First-principles data

Ir on the Al site in alpha-Al2O3 (charge -3, spin 1/2, about C1 symmetry, nucleus: O with 3 Al at 1.78 to 1.88 Å, 2.55 Å from the atom with the most spin) was studied in HSE (remark: this charge is never the stable one), where its principal ¹⁷O hyperfine value (smallest in size) equals -12.6 MHz, its principal ¹⁷O hyperfine value (middle in size) equals -12.8 MHz, its principal ¹⁷O hyperfine value (largest in size) equals -22.5 MHz and its core-polarization part of the isotropic ¹⁷O hyperfine coupling equals 2.10 MHz.

Tc on Mg's site in MgO (Fm-3m) (charge +1, spin 1, about D4h symmetry, nucleus: O with 1 Tc at 2.05 Å and 5 Mg at 2.14 to 2.19 Å, 2.05 Å from the atom with the most spin, mean of 2 alike) was studied in HSE, where its principal ¹⁷O hyperfine value (smallest in size) equals -6.23 MHz, its principal ¹⁷O hyperfine value (middle in size) equals -6.23 MHz, its principal ¹⁷O hyperfine value (largest in size) equals 6.41 MHz and its core-polarization part of the isotropic ¹⁷O hyperfine coupling equals 5.17 MHz.

Sr on the Hf site complexed with an O vacancy defect in m-HfO2 (charge +1, spin 1/2, on the O site with 3 Hf at a mean 2.08 Å, about C1 symmetry, nucleus: O with 3 Hf at 2.04 to 2.20 Å, 2.97 Å from the atom with the most spin) was studied in HSE (remark: this charge is never the stable one), where its principal ¹⁷O hyperfine value (smallest in size) equals 0.29 MHz, its principal ¹⁷O hyperfine value (middle in size) equals 0.60 MHz, its principal ¹⁷O hyperfine value (largest in size) equals -9.57 MHz and its core-polarization part of the isotropic ¹⁷O hyperfine coupling equals 2.71 MHz.

Within HSE, F on O's site next to a vacancy of O in rutile GeO2 (P42/mnm) (charge 0, spin 1/2, about C2v symmetry, nucleus: O with 3 Ge at 1.84 to 1.99 Å, 1.99 Å from the atom with the most spin, mean of 4 alike) is found to have a principal ¹⁷O hyperfine value (smallest in size) of -62.4 MHz, a principal ¹⁷O hyperfine value (middle in size) of -62.9 MHz, a principal ¹⁷O hyperfine value (largest in size) of -84.8 MHz and a core-polarization part of the isotropic ¹⁷O hyperfine coupling of 4.88 MHz.

Within HSE, B on Si's site next to C on N's site in Si2N2O (Cmc21) (charge -1, spin 1/2, about C1 symmetry, nucleus: O with 1 B at 1.49 Å and 1 Si at 1.59 Å, 2.56 Å from the atom with the most spin) is found to have a principal ¹⁷O hyperfine value (smallest in size) of -9.77 MHz, a principal ¹⁷O hyperfine value (middle in size) of -9.86 MHz, a principal ¹⁷O hyperfine value (largest in size) of -23.5 MHz and a core-polarization part of the isotropic ¹⁷O hyperfine coupling of 3.41 MHz.

Within HSE, Al on the Y site complexed with H in an interstitial position in cubic Y2O3 (Ia-3, cubic) (charge 0, spin 1/2, on the Y site with 6 O at a mean 2.28 Å, about C1 symmetry, nucleus: O with 4 Y at 2.27 to 2.28 Å and 1 H at 2.59 Å, 2.59 Å from the atom with the most spin) (remark: this charge is never the stable one) is found to have a principal ¹⁷O hyperfine value (smallest in size) of -5.88 MHz, a principal ¹⁷O hyperfine value (middle in size) of -6.05 MHz, a principal ¹⁷O hyperfine value (largest in size) of -25.3 MHz and a core-polarization part of the isotropic ¹⁷O hyperfine coupling of 5.26 MHz.

Within HSE, N on O's site next to Nb on Zr's site in monoclinic ZrO2 (P21/c) (charge +1, spin 1/2, on the O site with 3 Zr at a mean 2.09 Å, about C1 symmetry, nucleus: O with 3 Zr at 2.06 to 2.15 Å, 2.82 Å from the atom with the most spin) (remark: this charge is never the stable one) is found to have a principal ¹⁷O hyperfine value (smallest in size) of -1.33 MHz, a principal ¹⁷O hyperfine value (middle in size) of -1.51 MHz, a principal ¹⁷O hyperfine value (largest in size) of -12.6 MHz and a core-polarization part of the isotropic ¹⁷O hyperfine coupling of 2.95 MHz.

Y on the Zr site complexed with H in an interstitial position in HfZrO4 (Pc, monoclinic) (polar orthorhombic phase, Hf and Zr in alternate (001) planes, charge -1, spin 1/2, about C1 symmetry, nucleus: O with 1 H at 1.01 Å, 2 Hf at 2.11 to 2.25 Å and 1 Y at 2.36 Å, 3.32 Å from the atom with the most spin) was studied in HSE (remark: this charge is never the stable one), where its principal ¹⁷O hyperfine value (smallest in size) equals -71.5 MHz, its principal ¹⁷O hyperfine value (middle in size) equals -71.8 MHz, its principal ¹⁷O hyperfine value (largest in size) equals -106 MHz and its core-polarization part of the isotropic ¹⁷O hyperfine coupling equals 8.26 MHz.

Co on the Ti site in anatase TiO2 (I41/amd, tetragonal) (charge +1, spin 1, about Cs symmetry, nucleus: O with 3 Ti at 1.92 to 1.99 Å, 4.22 Å from the atom with the most spin, mean of 2 alike) was studied in HSE (remark: a lower, rearranged state exists), where its principal ¹⁷O hyperfine value (smallest in size) equals -0.69 MHz, its principal ¹⁷O hyperfine value (middle in size) equals -0.74 MHz, its principal ¹⁷O hyperfine value (largest in size) equals -8.01 MHz and its core-polarization part of the isotropic ¹⁷O hyperfine coupling equals 1.91 MHz.

Within HSE, Tc on the Sn site in rutile SnO2 (charge +2, spin 1/2, about D2h symmetry, nucleus: O with 3 Sn at 2.04 to 2.10 Å, 3.78 Å from the atom with the most spin, mean of 4 alike) is found to have a principal ¹⁷O hyperfine value (smallest in size) of -4.65 MHz, a principal ¹⁷O hyperfine value (middle in size) of -4.70 MHz, a principal ¹⁷O hyperfine value (largest in size) of -10.2 MHz and a core-polarization part of the isotropic ¹⁷O hyperfine coupling of 1.29 MHz.

Within HSE, Ag on the Zn site complexed with N on the O site in wurtzite ZnO (P63mc, hexagonal) (charge -1, spin 1/2, about C3v symmetry, nucleus: O with 3 Zn at 1.92 to 1.93 Å and 1 Ag at 2.25 Å, 3.59 Å from the atom with the most spin, mean of 3 alike) is found to have a principal ¹⁷O hyperfine value (smallest in size) of -3.14 MHz, a principal ¹⁷O hyperfine value (middle in size) of -3.20 MHz, a principal ¹⁷O hyperfine value (largest in size) of -18.5 MHz and a core-polarization part of the isotropic ¹⁷O hyperfine coupling of 4.06 MHz.

F on the O site complexed with P on the Si site in zircon-type HfSiO4 (charge +1, spin 1/2, about Cs symmetry, nucleus: O with 1 Si at 1.64 Å and 2 Hf at 2.13 to 2.28 Å, 2.78 Å from the atom with the most spin, mean of 2 alike) was studied in HSE (remark: this charge is never the stable one), where its principal ¹⁷O hyperfine value (smallest in size) equals -13.8 MHz, its principal ¹⁷O hyperfine value (middle in size) equals -14.0 MHz, its principal ¹⁷O hyperfine value (largest in size) equals -38.5 MHz and its core-polarization part of the isotropic ¹⁷O hyperfine coupling equals 6.33 MHz.